Calculated properties

* ferroelectric o-phase (Pca21) Hf$_{0.5}$Zr$_{0.5}$O$_{2}$ (001) layer between two grounded Ag (110) contacts, monodomain ordered-alloy ferroelectric 8 cation layers thick, fcc Ag constrained to its in-plane lattice, abrupt interfaces, polarization with respect to Fm-3m fluorite: r²SCAN+rVV10 (remark: not checked against measurements; the electrode is strained by up to 6.8%; an electrode reconstructed) P$_{z}$(film center)/P$_{z}$(bulk) 91 %
* ferroelectric o-phase (Pca21) HfO$_{2}$ (111) layer between two grounded Ru (0001) contacts, 6 cation planes thick, hcp Ru strained to fit the film, abrupt single-domain model, polarization counted from cubic fluorite, with 1/2 O removed and 1/2 N added for each outermost cation at its top interface, polarized away from the top interface: r²SCAN+rVV10 (remark: not checked against measurements) P$_{z}$(film center)/P$_{z}$(bulk) 108 %
* ferroelectric o-phase (Pca21) ZrO$_{2}$ (001) layer between two grounded W (110) contacts, 8 cation planes thick, bcc W strained to fit the film, abrupt single-domain model, polarization counted from cubic fluorite, with 1 O removed for each outermost cation at its top interface, polarized toward the top interface: r²SCAN+rVV10 (remark: not checked against measurements) P$_{z}$(film center)/P$_{z}$(bulk) 75 %